Calculated properties

A defect pair of hydrogen at an interstitial site and magnesium incorporated on the silicon sublattice in α-quartz silicon dioxide in P3₂21, No. 154 (total magnetic moment 1 μB for q = +2 and 0 μB for q = +1) was studied in DD-r2SCAN (remark: it has rearranged away from the named sites; the same atoms are lower as another defect; such barriers missed their lab check, and real ones can be far lower), where its ΔE_b for hole capture, q = +1 (classical, from potential energy curves along the configuration coordinate) equals 0.06 eV and its Marcus hole-capture barrier, q = +1 equals 0.03 eV.